First-principles data

| Formula | Symmetry | Case | Theory | Remark | Electron effective mass m* [m_e] |
|---|---|---|---|---|---|
| 1T-hafnium disulphide | P$\bar{3}$m1 | two-dimensional structure, number of layers: 3 | optB88-vdW | - | 0.47 |
| ordered CaI$_{0.25}$Br$_{1.75}$ | Cm | - | PBEsol | - | 0.72 |
| ordered In$_{0.25}$Ga$_{0.75}$Se | P1 | - | PBE+D3(BJ) | - | 0.18 |
| Ba3CaTi4O12 | Im-3m | - | r2SCAN | - | 0.62 |
| AlCdGaS$_4$ | C2 | - | WC | - | 0.23 |
| AlIn$_3$N$_6$Sc$_2$ | C2/m | - | PBEsol | - | 0.22 |
| 3R-molybdenum diselenide | - | two-dimensional structure, number of layers: 3 | PBE+D3(BJ) | - | 0.67 |
| ordered InSe$_{0.5}$S$_{0.5}$ | R3m | - | PBE+D3 | - | 0.11 |
| cadmium(II) chloride | R$\bar{3}$m | two-dimensional structure, number of layers: 5 | PBE+D3(BJ) | - | 0.38 |
| SbI3Cl5F3 | P1 | - | r2SCAN+D3(BJ)-ATM | - | 1.75 |
| InGaBP3 | P3m1 | - | PBE+D3 | doubtful: the gap is so narrow that the bands may be inverted | 0.14 |
| ordered InSe$_{0.625}$S$_{0.375}$ | Cm | two-dimensional structure, number of layers: 2 | PBE+D3(BJ) | - | 0.18 |